When a dilute Hf solute in Ni20Ga3B6 (Fm-3m) is calculated with r2SCAN meta-GGA (remark: it replaces Ga; with a chemical potential of -1.01 eV for the replaced atom), the heat of solution from its element is -2.21 eV.

When a dilute Sn solute in WC-type niobium(III) nitride is calculated with r2SCAN meta-GGA (remark: it replaces Nb; with a chemical potential of -1.63 eV for the replaced atom), the heat of solution from its element is 3.73 eV.

When a dilute Cu solute in AuCu3-type YTl3 (Pm-3m) is calculated with r2SCAN meta-GGA (remark: it replaces Tl; with a chemical potential of -0.07 eV for the replaced atom), the heat of solution from its element is 0.74 eV.

When a dilute Cu solute in Zr2InN (P63/mmc) is calculated with r2SCAN meta-GGA (remark: it replaces In; with a chemical potential of -0.57 eV for the replaced atom), the heat of solution from its element is 0.68 eV.

We ran r2SCAN meta-GGA on a dilute Al solute in CsCl-type RuSi (Pm-3m) (remark: it replaces Si; with a chemical potential of -1.3 eV for the replaced atom) and found that its heat of solution from its element is -2.19 eV.

When a dilute Au solute in nickel palladium silicide (NiPd₃Si₄) (#11) is calculated with r2SCAN meta-GGA (remark: it replaces Ni; with a chemical potential of -1.05 eV for the replaced atom), the heat of solution from its element is 0.32 eV.

We ran r2SCAN+rVV10 on a dilute Sc solute in In₂SbAs (#115) (remark: it replaces In; with a chemical potential of -0.4 eV for the replaced atom) and found that its heat of solution from its element is -1.38 eV.

When a dilute Ta solute in cobalt nickel silicide (Co₇NiSi₁₆) (#225) is calculated with r2SCAN meta-GGA (remark: it replaces Si; with a chemical potential of -0.25 eV for the replaced atom), the heat of solution from its element is 0.35 eV.

We ran r2SCAN meta-GGA on a dilute Co solute in orthorhombic molybdenum hemicarbide (remark: it replaces Mo; with a chemical potential of -0.08 eV for the replaced atom) and found that its heat of solution from its element is 1.19 eV.

When a dilute V solute in YNi2Si (Pnma) is calculated with r2SCAN meta-GGA (remark: it replaces Si; with a chemical potential of -1.57 eV for the replaced atom), the heat of solution from its element is 1.03 eV.

We ran r2SCAN meta-GGA on a dilute Cu solute in metallic silver (remark: it replaces Ag) and found that its heat of solution from its element is 0.42 eV, its heat of solution at saturation is 0.42 eV, its change of volume is -5.3 Å³ per solute atom and its strongest binding with a neighbouring vacancy is -0.02 eV.

We ran r2SCAN meta-GGA on a dilute As solute in Ti₂GeSi₃ (#59) (remark: it replaces Ge; with a chemical potential of 0.0 eV for the replaced atom) and found that its heat of solution from its element is 0.12 eV.